Calculated properties

a mean-field microkinetic model on rev-vdW-DF2 (worse than guessing on published processes) run on HCOOH-based thermal ALD of ruthenium from [Ru(acac)2(CO)2] on Ru(0001), doses: 10 Pa for 2 s then 100 Pa for 10 s, with 5 s purges, acac: acetylacetonate (remark: this model missed its lab check; the model has no sink for the precursor's carbon, so any that stays limits growth; no growth of Ru, with solid C favoured; that may be false, as this functional puts deposition too far uphill) finished: net Ru growth per cycle at 200 °C = 0.021 atoms/nm²